{"formula": "V3SBr6Cl", "sg": "Cm", "xc": "r2SCAN+U+rVV10", "hole mass (at 21° from c) [m_e]": 4.2, "hole mass (at 4° from [101]) [m_e]": 6.1, "hole mass (along b) [m_e]": 11}
{"formula": "ZrGaH", "sg": "Pnma", "xc": "r2SCAN meta-GGA", "reflectance (450 nm) [%]": 50, "reflectance (550 nm) [%]": 51, "reflectance (633 nm) [%]": 52, "reflectance (650 nm) [%]": 52}
{"formula": "merwinite (tricalcium magnesium disilicate)", "xc": "r2SCAN shifted to the HSE06 gap", "onset of direct absorption at 1 per μm [eV]": 7.24, "computed onset above band gap [eV]": 0.43, "onset of direct absorption at 10 per μm [eV]": 7.80, "direct absorption at 589 nm [per μm]": 0.00, "efficiency of an ideal solar cell 0.5 μm thick by direct absorption [%]": 0.0}
{"formula": "CeAgAl3", "sg": "I4mm", "xc": "r2SCAN meta-GGA", "volume [Å³ per atom]": 20.6}
{"formula": "Sc6CO2N2", "sg": "C2/m", "xc": "r2SCAN meta-GGA", "plasma frequency [eV]": 3.39, "rms Fermi velocity [×10⁵ m/s]": 4.51, "resistivity times mean free path [×10⁻¹⁶ Ω m²]": 19.7, "lowest plasma frequency [eV]": 2.79, "highest plasma frequency [eV]": 3.76, "resistivity times mean free path along best axis [×10⁻¹⁶ Ω m²]": 15.8}
{"formula": "Zr3Pt", "sg": "Cmcm", "xc": "r2SCAN meta-GGA", "plasma frequency [eV]": 2.62, "rms Fermi velocity [×10⁵ m/s]": 2.40, "resistivity times mean free path [×10⁻¹⁶ Ω m²]": 19.3, "lowest plasma frequency [eV]": 2.11, "highest plasma frequency [eV]": 3.10, "resistivity times mean free path along best axis [×10⁻¹⁶ Ω m²]": 14.8}
{"formula": "WNi6Ag", "sg": "P4/mmm", "xc": "r2SCAN meta-GGA", "shear modulus [GPa]": 94.3, "Young's modulus [GPa]": 247, "Poisson ratio": 0.31, "density [g/cm³]": 11.3, "hydrostatic bulk modulus [GPa]": 216, "universal anisotropy index": 0.61}
{"formula": "YAgP2", "sg": "P4/nmm", "xc": "r2SCAN meta-GGA", "states at the Fermi level [per eV per atom]": 0.21}
{"formula": "MgFeGa4O8", "sg": "Cm", "xc": "r2SCAN+U", "mean Bader basin volume (Mg) [Å³]": 5.1, "mean Bader basin volume (Fe) [Å³]": 8.8, "mean Bader basin volume (Ga) [Å³]": 7.6, "mean Bader basin volume (O) [Å³]": 12.7}
{"formula": "AsTe", "sg": "P-1", "xc": "r2SCAN+rVV10", "elastic constant (C45) [GPa]": 0.9, "elastic constant (C46) [GPa]": -1.4, "elastic constant (C56) [GPa]": 0.4}
{"formula": "YZrNi2", "sg": "P2_1/m", "xc": "r2SCAN meta-GGA", "states at the Fermi level [per eV per atom]": 0.68}
{"formula": "MnAu6", "sg": "P4/mmm", "xc": "r2SCAN meta-GGA", "mean Bader charge (Mn) [e]": 1.10, "mean Bader charge (Au) [e]": -0.18}
{"formula": "C15H12S4", "sg": "P21212", "xc": "r2SCAN+rVV10 shifted to the HSE06 gap", "computed onset above band gap [eV]": 0.15, "onset of direct absorption at 10 per μm [eV]": 2.80, "direct absorption at 589 nm [per μm]": 0.00, "efficiency of an ideal solar cell 0.5 μm thick by direct absorption [%]": 7.5}
{"formula": "CsRbTeF6", "sg": "P3", "xc": "r2SCAN meta-GGA", "bulk modulus [GPa]": 26}
{"formula": "Rb5Nb2S4Cl9", "sg": "Immm", "xc": "r2SCAN + spin-orbit coupling", "valence spin splitting [meV]": 0.00, "valence spin splitting coefficient α [eV Å]": 0.00, "conduction spin splitting [meV]": 0.00, "conduction spin splitting coefficient α [eV Å]": 0.00}
{"formula": "ScNiPtZn", "sg": "I-4m2", "xc": "r2SCAN meta-GGA", "permittivity at 633 nm (ε1)": -4.2, "permittivity at 633 nm (ε2)": 21}
{"formula": "Bi3SbSe6", "sg": "P2_1/m", "xc": "HSE06 hybrid DFT", "computed band gap [eV]": 1.15}
{"formula": "TaNbNiPd", "sg": "P4mm", "xc": "r2SCAN meta-GGA", "reflectance (450 nm) [%]": 59, "reflectance (550 nm) [%]": 60, "reflectance (633 nm) [%]": 57, "reflectance (650 nm) [%]": 57}
{"formula": "Ba4Co2S4I5", "sg": "I4/m", "xc": "r2SCAN+rVV10", "electron mass (along c) [m_e]": 4.2}
{"formula": "CaSc2Ag3", "sg": "P4/mmm", "xc": "r2SCAN meta-GGA", "interband ε2 (0.5 eV)": 68, "interband ε2 (0.75 eV)": 27, "interband ε2 (1 eV)": 12, "interband ε2 (1.25 eV)": 9.8, "interband ε2 (1.5 eV)": 8.1, "interband ε2 (2 eV)": 6.7}
{"formula": "Cs2CrP3O10", "sg": "P21/c", "xc": "r2SCAN+U", "electrons per atom (filled shells, O 2p)": 5.0, "band centre from the valence band top (filled shells, O 2p) [eV]": -3.49}
{"formula": "TiV2Si2", "sg": "P4/mbm", "xc": "r2SCAN meta-GGA", "volume [Å³ per atom]": 13.6}
{"formula": "Y5Co2Pt", "sg": "I4/mcm", "xc": "r2SCAN meta-GGA", "field gradient Vzz (Co) [×10²¹ V/m²]": 4.96, "field gradient's asymmetry (Co)": 0.53, "quadrupole coupling size (Co) [MHz]": 50.3, "highest NQR line (Co) [MHz]": 10.5}
{"formula": "Ca2MgRhO6", "sg": "P2_1/c", "xc": "r2SCAN meta-GGA", "elastic constant (C46) [GPa]": -0.2}